Computed values

PET-MAD-S 1.6+D3(BJ) (machine-learned potential) predicts that BiSbI<sub>6</sub> (No. 149) (remark: without LO-TO splitting) has a top zone-centre optical mode of 154 1/cm. PBEsol predicts that the S<sub>Se</sub><sup>0</sup> defect in Zn<sub>4</sub>Te<sub>2</sub>SeS (No. 111) (32-atom simulation cell) has a calculated maximum gap around the Fermi energy of 0.887 eV and a calculated occupied-unoccupied gap of 0.887 eV.